A (100)-oriented surface of tetragonal magnesium telluride (P42/mnm, #136) (film thickness 3.9 Å) was studied in TASK, where its CBM depth below vacuum equals 0.98 eV.
Within SCAN+rVV10, a (010)-oriented surface of orthorhombic ordered Mg0.5Cd0.5S (Pmmn, #59) (film thickness 15.9 Å) is found to have a CBM depth below vacuum of 3.83 eV.
Within EV93, a (100)-oriented surface of tetragonal Pb4SnSSe4 (I4/m, #87) (film thickness 19.1 Å) is found to have a CBM depth below vacuum of 2.96 eV.
Within LDA, a (10-10)-oriented surface of rhombohedral ordered PbSnS1.5Se0.5 (R-3m, #166) (film thickness 4.8 Å) is found to have a CBM depth below vacuum of 4.50 eV.
Within LDA, a sheet of PdN2O6 (P21/c) (2 layers) is found to have a CBM depth below vacuum of 5.79 eV.
Within r²SCAN+D3(BJ), a (110)-oriented surface of monoclinic CdBiS2Cl (C2/m, #12) (film thickness 11.3 Å) is found to have a CBM depth below vacuum of 3.83 eV.
Within PBEsol, a (100)-oriented surface of triclinic Ag3Br2Cl2 (P-1, #2) (film thickness 7.8 Å) is found to have a CBM depth below vacuum of 6.03 eV.
A (100)-oriented surface of tetragonal Cd4MnS4Se (I-4, #82) (film thickness 18.3 Å) was studied in HISS, where its CBM depth below vacuum equals 4.53 eV.